Simulation summary

[LDA] tetragonal LaAsO₄ in I4₁/amd, No. 141, under an applied pressure of 16 GPa (remark: doubtful): shortest As nearest-neighbour distance = 1.676 angstrom, distance from As to its farthest first-shell neighbor = 1.676 angstrom
[r2SCAN] monoclinic ordered InP₀.₅As₀.₂₅Sb₀.₂₅ in Pm, No. 6: shortest As nearest-neighbour distance = 2.616 angstrom, distance from As to its farthest first-shell neighbor = 2.698 angstrom
[PBE] Sn6As3I2Cl in C2/m: shortest As nearest-neighbour distance = 2.911 angstrom, distance from As to its farthest first-shell neighbor = 2.966 angstrom
[rVV10] VSnAs2Cl2 in P2/m: shortest As nearest-neighbour distance = 2.444 angstrom, distance from As to its farthest first-shell neighbor = 2.542 angstrom